{"compound": "HoFe2Ge2", "space_group": "#139", "method": "DFT (r2SCAN)", "K_0 [GPa]": 116}
{"compound": "ilmenite-type ZnSnO3", "method": "r2SCAN, without spin-orbit coupling, over all directions", "electron effective mass m* [m₀]": 0.23}
{"compound": "CaHfO3", "space_group": "#161", "method": "DFT (r2SCAN)", "magnetic moment [Bohr magnetons per atom]": 0.00}
{"compound": "ZnAl2Se4", "space_group": "Fd-3m", "method": "DFT (r2SCAN)", "magnetic moment [Bohr magnetons per atom]": 0.00}
{"compound": "Li5Ti8O16", "space_group": "P1", "method": "DFT (r2SCAN)", "imaginary part of the interband dielectric function averaged over 800–2500 nm": 14.0, "mean absorption cross section per unit volume of a small sphere in water at wavelengths from 700 to 1350 nm [μm² per μm³]": 8.74, "mean absorption cross section per unit volume of a small sphere in water at wavelengths from 400 to 700 nm [μm² per μm³]": 20.0}
{"compound": "SrAg3O4", "space_group": "#223", "method": "DFT (r2SCAN)", "formation energy from the elements [eV/atom]": -0.98}
{"compound": "Hf4AlC2", "space_group": "Cmcm", "method": "DFT (r2SCAN)", "clean-limit coherence length (r2SCAN) [nm]": 3494, "London magnetic penetration depth of the defect-free crystal from r2SCAN [nm]": 64, "λ⟨ω²⟩ (r2SCAN) [meV²]": 453, "Allen-Dynes logarithmic average frequency ω_ln calculated with the r2SCAN functional [meV]": 22.2}
{"compound": "Nb5Al2C3", "space_group": "#166", "method": "DFT (r2SCAN)", "density [g cm⁻³]": 6.63, "E_compound − E_competing phases [meV per atom]": -1, "E_coh per atom [eV/atom]": 6.84, "electronic DOS g(E_F) [per eV per atom]": 0.29}
{"compound": "AgMgGaTe3", "space_group": "#9", "system": "wavelength: 213, thickness: 1200, diameter: 40, bias: 3, gap: HSE06, bands: semilocal", "method": "a photodiode's simulation (drift-diffusion, with HSE06's gap and AMSET on r2SCAN's bands)", "photodetector bandwidth [GHz]": 21.86, "quantum efficiency at a wavelength of 213 nm [%]": 100, "bandwidth × quantum efficiency [GHz]": 21.86, "photocurrent density at saturation [A/cm²]": 1636.7}
{"compound": "Co3PtO6", "space_group": "#10", "method": "DFT (r2SCAN)", "K_0 [GPa]": 223}
{"compound": "Sc8ZrN6", "space_group": "#148", "method": "DFT (r2SCAN)", "ρ_el-ph (T = 300 K, lowest-resistivity direction) [uOhm cm]": 17.54}
{"compound": "Ba2CoO3", "space_group": "#71", "method": "r2SCAN+rVV10", "remark": "without LO-TO splitting", "highest-frequency Γ mode without LO–TO splitting [1/cm]": 510}
{"compound": "K2BaBi3O9", "space_group": "#164", "method": "r2SCAN+rVV10", "density [g cm⁻³]": 7.24, "E_compound − E_competing phases [meV per atom]": -5, "E_coh per atom [eV/atom]": 4.10, "electronic DOS g(E_F) [per eV per atom]": 0.05}
{"compound": "SrMg2Zn3", "space_group": "#65", "system": "spin-orbit: if heavy", "method": "r2SCAN with the coupling to phonons", "linear specific heat coefficient γ_el (r2SCAN, incl. any SOC correction) [mJ/(mol K²)]": 6.85}
{"compound": "BiCo2O6", "space_group": "#162", "method": "DFT (r2SCAN)", "remark": "the magnetic order is undecided", "magnetic moment [Bohr magnetons per atom]": 0.15}
{"compound": "MnCo5Ga2", "space_group": "#139", "method": "r2SCAN, from the optical spectrum", "intraband plasma energy ħω_p [eV]": 5.13}
{"compound": "RbMoSbO6", "space_group": "#46", "system": "temperature: 300, mass of: Rb, mass: 268.0", "method": "Boltzmann equation in the hybrid HSE06, with Rb's mass set to 268", "orientationally averaged κ_ph at T = 300 K from the BTE with HSE06 force constants and an artificial mass for one element [W m-1 K-1]": 1.95, "lattice thermal conductivity along the most conductive direction at 300 K from the Boltzmann transport equation (HSE06, atomic mass of one element changed) [W m-1 K-1]": 2.48, "lowest directional κ_L at 300 K from the HSE06 phonon Boltzmann transport equation with one element's mass modified [W m-1 K-1]": 1.41, "lattice thermal conductivity anisotropy ratio κ_max/κ_min at 300 K (BTE, HSE06, one element's mass changed)": 1.76, "average κ_L without isotope scattering at 300 K (HSE06 BTE, one element's mass modified) [W m-1 K-1]": 1.96, "mean relative phonon linewidth at 300 K (BTE, HSE06, one element's mass changed) [%]": 2.37}
{"compound": "Nb3Pd", "space_group": "#65", "method": "DFT-PBEsol", "K_0 [GPa]": 196}
{"compound": "ScNiGa2", "space_group": "Cmcm", "method": "DFT (r2SCAN)", "formation energy from the elements [eV/atom]": -0.69}
{"compound": "Hg2Ge2Sb3P", "space_group": "#5", "method": "r2SCAN+rVV10", "elastic shear modulus [GPa]": 25, "Young's modulus [GPa]": 65}
{"compound": "Pb2TeBr2", "space_group": "#164", "method": "HSEsol, of the electrons alone, at long wavelengths", "birefringence Δn": 0.705, "refractive index": 2.698}
{"compound": "Al2SnTe", "space_group": "I-42d", "method": "Boltzmann equation in the hybrid HSE06", "relative coherence contribution to the lattice thermal conductivity at 300 K (BTE, HSE06) [%]": 1.00, "κ_L,max/κ_L,min at 300 K (HSE06, BTE)": 1.16, "phonon thermal conductivity κ_ph in the direction where it is lowest, from the Boltzmann equation with HSE06 at 300 K [W m-1 K-1]": 16.45, "mean frequency-normalised phonon linewidth at 300 K from HSE06 Boltzmann transport [%]": 0.70, "orientation-averaged phonon thermal conductivity at 300 K calculated with the HSE06 hybrid functional [W m-1 K-1]": 18.2}
{"compound": "CdGaON", "space_group": "Pca21", "method": "DFT (r2SCAN)", "density [g cm⁻³]": 6.56, "E_compound − E_competing phases [meV per atom]": 51, "E_coh per atom [eV/atom]": 3.82}
{"compound": "Li2W2O7 (011) surface", "space_group": "#2", "method": "DFT (r2SCAN)", "surface energy per unit area [J m⁻²]": 0.38}
{"compound": "ZrSiO3", "space_group": "#148", "method": "AMSET without the carriers' screening of phonons (r2SCAN's bands fitted to HSE06's, with spin-orbit coupling)", "Fröhlich scattering fraction for holes in the impurity-free crystal at 600 K [%]": 99, "best-to-worst-axis S²σ ratio at 600 K from AMSET, at the hole concentration that maximises the best-axis S²σ": 3.9, "maximum p-type power factor along the best axis at 600 K from AMSET [μW/(cm K²)]": 6.7, "hole conductivity σ_p from AMSET (10¹⁹ holes/cm³, 600 K) [S/cm]": 14, "AMSET-calculated mobility at 600 K for a hole concentration of 10¹⁹ cm⁻³ [cm² V⁻¹ s⁻¹]": 9}
{"compound": "Sc3Pt2In3", "space_group": "#63", "method": "DFT (r2SCAN)", "width of the hyperbolic energy window [eV]": 0.00, "CIELAB chroma C*_ab": 9, "L*": 77, "a*": 1, "yellowness (b*)": 9, "lowest plasma energy ħω_p over all polarisations [eV]": 2.90}
{"compound": "Gd4O4Se3", "space_group": "Cm", "method": "DFT (r2SCAN)", "K_0 [GPa]": 93}
{"compound": "NdCd6 (301) surface", "space_group": "#139", "method": "DFT (r2SCAN)", "WF [eV]": 3.97}
{"compound": "FeZrSbO6", "space_group": "#149", "method": "hybrid DFT (HSE06)", "calculated energy gap [eV]": 3.63}
{"compound": "Sr4OF6", "space_group": "#137", "method": "DFT (r2SCAN)", "density [g cm⁻³]": 4.13, "E_compound − E_competing phases [meV per atom]": 36, "E_coh per atom [eV/atom]": 5.37}
{"compound": "α-Ta2C", "space_group": "P-3m1", "system": "(01-11) surface", "method": "DFT (r2SCAN)", "WF [eV]": 4.46}
{"compound": "RbVO3", "space_group": "#57", "method": "G0W0 from r2SCAN (with r2SCAN's spin-orbit coupling added)", "calculated E_g^dir (G0W0+SOC) [eV]": 5.89, "lowest direct bandgap relative to the fundamental bandgap (one-shot GW with spin-orbit interaction) [eV]": 0.04}